When a dilute Yb solute in ScTi9N9 (P-1) is calculated with DFT-r2SCAN, the E_sol(Yb) is -0.11 eV, the solution enthalpy ΔH_sol of Yb at the solid solubility limit is 0.34 eV and the V(cell with one Yb solute) − V(pristine cell) is 3.7 Å³.